crystal & space group & method & result \\
\hline
monoclinic ZrSn₂F₈ & C2/m, No. 12 & r2SCAN+rVV10 & energy above the hull (EAH) 50 meV atom⁻¹; atomisation energy per atom 4.96 eV per atom; crystal density 4.34 g/cc; formation energy with SOC -3.139 eV per atom \\
orthorhombic ZrNbCo & Fmmm, No. 69 & DFT-r2SCAN & bare plasma frequency ωpl 3.20 eV; Fermi-surface rms average of vF 2.64 ×10⁵ m/s; resistivity–mean free path product (ρλ) 14.0 ×10⁻¹⁶ Ω m²; minimum unscreened plasma frequency 2.88 eV; max. plasma freq. 3.51 eV; product of resistivity and electron mean free path along the most favourable axis 11.8 ×10⁻¹⁶ Ω m² \\
orthorhombic Hf₃CoB₇ & Cmcm, No. 63 & DFT-r2SCAN & ε2^inter(3 eV) 13; ε2^inter(5 eV) 9.5 \\
orthorhombic Cu₂MnSe₄ & Imma, No. 74 & DFT-r2SCAN & DOS at EF 0.48 per eV per atom \\